Simulation summary

- amorphous In-Ga-Zn oxide (In:Ga:Zn = 1:4:1), O atom (bonded to 3 Ga; to 2 Ga and 1 Zn without the defect; 2.73 Å from the defect) at interstitial H (charge -1; as H on metal; nearest metals Ga at 1.8 Å, In at 1.9 Å, Ga at 2.2 Å, Ga at 3.2 Å and Ga at 3.3 Å): DFT (r2SCAN) (remark: such values missed their lab check; a learned potential made the glass; usually not the lowest form at this charge; includes a lasting rearrangement of the glass) ¹⁷O QCC (C_Q) 5.30 MHz, EFG asymmetry parameter η 0.66
- bixbyite In₂O₃ in #206, gallium substituting for indium complexed with an indium-site vacancy, first In site 6-coordinate by O, mean 2.18 Å, second In site 6-coordinate by O, mean 2.19 Å, spin-only moments 1 μB (charge -2) and 0 μB (charge -3), charge -2 in a higher-lying local minimum: HISS (remark: one charge is never the lowest (negative U); the host also self-traps holes; such values missed their lab check) emission FWHM at 0 K for hole capture in charge state -3 0.49 eV
- gas-phase dissociation SeH(NEt2)⁻ (in loosely held pieces) → SeH⁻ + NEt2: ωB97M-V//ωB97X-D3(BJ) (remark: not checked against measurements) energy change on dissociation at 0 K 0.40 eV
- non-crystalline In-Zn oxide of metal composition In:Zn = 2:1, O atom (bonded to 2 In and 1 Zn; to 2 In and 2 Zn without the defect; 3.13 Å from the defect) at interstitial H (charge -1; as a hydroxyl; nearest metals In at 2.4 Å, In at 2.7 Å, In at 2.7 Å, In at 3.3 Å and In at 3.4 Å): DFT (r2SCAN) (remark: not checked against measurements; a learned potential made the glass; it may ionize in a larger cell; metals trap two of the electrons, and in HSE06 such forms are almost never as stable as charge +1; without the cell's charged background, about 0.2 eV higher per unit of positive charge; with the core hole its sign may differ) O 1s BE shift (initial state only) vs. mean O BE of the defect-free film -0.40 eV, initial-state ΔBE(O 1s) vs. the same atom without the defect -0.59 eV
- diamond cubic Si in #227, substitutional gallium impurity complexed with manganese at an interstitial site, charge 0, spin 2, about Cs symmetry, nucleus: Si with 4 Si at 2.34 to 2.43 Å and 1 Mn at 2.45 Å, 2.45 Å from the atom with the most spin: hybrid DFT (HSE06) (remark: the isotropic part lacks core polarization) smallest-magnitude principal value of the ²⁹Si hyperfine tensor 15.3 MHz, median-magnitude eigenvalue of A(²⁹Si) 15.9 MHz, ²⁹Si A-tensor eigenvalue of greatest magnitude 19.7 MHz
- non-crystalline In-Ga oxide of metal composition In:Ga = 1:2, Ga atom (bonded to 4 O; 3.05 Å from the defect) at interstitial H (charge -1; as H on metal; nearest metals In at 1.8 Å, In at 1.9 Å, Ga at 2.6 Å, Ga at 3.0 Å and Ga at 3.1 Å): DFT (r2SCAN) (remark: such values missed their lab check; a learned potential made the glass; usually not the lowest form at this charge; includes a lasting rearrangement of the glass; the sign means little, as η is near 1) nuclear quadrupole coupling constant C_Q of ⁷¹Ga 11.7 MHz, EFG asymmetry parameter η 0.97
- the aqueous cleavage of the Cd-Te bond of Cd(OH)(H2O)2-TeH (a cluster model of CdTe) by acid hydrolysis with H3O⁺, 3 further explicit waters, etchant at 1 mol/L, hydrolysis: ωB97M-V/C-PCM//B3LYP-D4 (remark: this method missed its lab check; the change with temperature is unreliable; the metal has fewer neighbors than in many solids, so may react far more easily than its film; the metal may hold too few waters; ωB97M-V's barriers on metals are below measured ones) log10 of the Eyring rate constant per bond (s⁻¹) at 80 °C and 1 M etchant 6.9, log10 of the Eyring rate constant per bond (s⁻¹) at 160 °C and 1 M etchant 8.4
- cubic diamond (C), substitutional aluminum impurity complexed with hydrogen at an interstitial site, total magnetic moment 0 μB for q = 0 and 1 μB for q = -1: hybrid DFT (HSE06) (remark: the pair isn't bound at some charges; one vibration describes it poorly; from an extrapolated curve; such barriers missed their lab check, and real ones can be far lower) ΔEb for electron capture, q = 0 (classical, from potential energy curves along the configuration coordinate) 1.35 eV, Marcus barrier for electron capture in charge state 0 0.21 eV
- monoclinic HfO₂ in #14, indium substituting for hafnium complexed with nitrogen substituting for oxygen, minimum-energy configuration at every charge state: DFT (r2SCAN) (remark: not checked against measurements) minimum principal component of the elastic dipole tensor, charge state +4, Fermi level at the valence band maximum (positive for expansion) 9.0 eV, middle of the three eigenvalues of the elastic dipole P, charge state q = +4, Fermi level pinned at the VBM, P > 0 for expansion 21.1 eV, largest principal elastic dipole component, q = +4, Fermi level referenced to and set at the VBM (positive sign for lattice dilation) 21.7 eV
- HfZrO4 in Pc, Mg on Hf's site next to W on Hf's site, polar orthorhombic phase, Hf and Zr in alternate (001) planes, charge +1, spin 1/2, about C1 symmetry, nucleus: O with 2 Zr at 2.06 to 2.18 Å, 1 Hf at 2.07 Å and 1 Mg at 2.38 Å, 2.81 Å from the atom with the most spin: DD-PBE0 on HSE06 geometries isotropic ¹⁷O HFCC -5.47 MHz, A_dip(¹⁷O) (A∥ = A_iso + 2A_dip) -4.34 MHz, ¹⁷O CQ -1.25 MHz, spin-up minus spin-down electron count in the atom's Voronoi cell 0.023 electrons
- CH₃O on Mo(110) in the presence of preadsorbed EtCp (2.3 ligands/nm²), simulation cell of 1.75 nm² in the surface plane: r2SCAN+rVV10//rev-vdW-DF2 (remark: the same calculation in rev-vdW-DF2 missed its lab check on clean surfaces; the clean surface's cell may differ in width) change in adsorption energy relative to the clean surface (positive = weaker binding) 0.43 eV
- alpha-Al₂O₃, rhodium substituting for aluminum, charge -3, spin 1/2, about C1 symmetry, nucleus: O with 3 Al at 1.79 to 1.86 Å and 1 Rh at 2.12 Å, 2.12 Å from the atom with the most spin: hybrid DFT (HSE06) (remark: this charge is never the stable one) ¹⁷O A-tensor eigenvalue of smallest magnitude -31.5 MHz, ¹⁷O principal hyperfine coupling constant (middle by magnitude) -31.8 MHz, ¹⁷O HFC principal value Aii (greatest in magnitude) -60.8 MHz, core-polarization contribution to the ¹⁷O isotropic hyperfine coupling constant 6.76 MHz